Simulation summary

PBEsol gives a neutral vacant Br site (Vac_Br) in RbGeSbBr₆ [P312, No. 149] (27 atoms per supercell) a largest shift of a host atom of 1.067 Å.
PET-MAD-S 1.6 (machine-learned potential) gives InGa4AlSb6 [Cm] a volume of 30 Å³ per atom.
HSE06 predicts that the (110) surface of MgScRhPt [F4̄3m, No. 216] (thickness t = 8.9 Å) (remark: doubtful) has a density of states within about 0.2 eV of the Fermi level of 0.313 states/eV per atom.
PBEsol predicts that a neutral vacant C site (Vac_C) in Ge₆SiC [P1, No. 1] (32 atoms per supercell) has a density of states within about 0.4 eV of the Fermi level of 0.194 states/eV per atom.
SevenNet-l3i5 (machine-learned potential) gives a Zn substitutional on Ag (Zn_Ag) in stannite Ag₂CdGeSe₄ (sublattice concentration 1/8) a substitution energy of -1.0 eV.
PBEsol gives a neutral Ge-on-Si antisite (Ge_Si) (next to 1 Ge and 3 Sn) in SnSiGe₂ [P3m1, No. 156] (32 atoms per supercell) a mean outward shift of the defect site's first shell of neighbours of 0.033 Å and a largest shift of a host atom of 0.043 Å.
r2SCAN+SOC gives Ta substituting for Sc in delafossite ScCuO2 [R-3m] (1 in 7) (remark: doubtful: the moment doesn't fit the electron count, so bands are partly filled on this k-mesh) a net spin moment of the cell of 0.847 μB, a largest spin moment on one atom of 0.626 μB and a largest orbital moment on one atom, in size of 0.035 μB.
PBEsol+DMFT gives VPd3 [Pm-3m] a largest lasting moment of a d shell in the paramagnet of 1.749 μB and a largest instantaneous moment of a d shell of 2.451 μB.
LDA gives a (101) slab of RhAuIn₄ (≈7-Å-thick layer, film plane {111} in the underlying cubic frame, outermost In exchanged for Al) (remark: doubtful) a density of states within about 0.2 eV of the Fermi level of 0.598 states/eV per atom.
v2-sregTM predicts that NbW₃S₆Se₂ [Imm2, No. 44] (remark: doubtful) has a density of states within about 0.4 eV of the Fermi level of 0.267 states/eV per atom.
r2SCAN gives a Ga substitutional on Sn (Ga_Sn) in Zn₂Sn₂PSb₃ [C2, No. 5] (sublattice concentration 1/8) a substitution energy of -0.2 eV.
HSE06 gives Pt₂Co₂SiGe [P4mm, No. 99] (remark: doubtful: the cell isn't fully relaxed) a formation energy of -0.4 eV per atom.
MVS predicts that a (110) slab of MoRu₂Al (roughly 8 angstroms thick) has a work function of 4.8 eV.
r2SCAN gives neutral H in an interstitial position (Hᵢ) in Ga₆AlBAs₈ [Pm, No. 6] (32 atoms per supercell) a theoretical gap between filled and empty levels of 0.000 eV.
HSE06 predicts that Cu substituting for Si (site 2 of 2) in alpha-SrSiO3 [C2/c] (1 in 6) has a theoretical widest gap near the Fermi level of 3.121 eV, a theoretical gap between filled and empty levels of 2.006 eV, a net spin moment of the cell of 3 μB and a largest spin moment on one atom of 1.018 μB.
LDA gives the (112̄0) surface of Y₄N₃ [R3̄m, No. 166] (thickness t = 8.6 Å) a work function of 3.0 eV.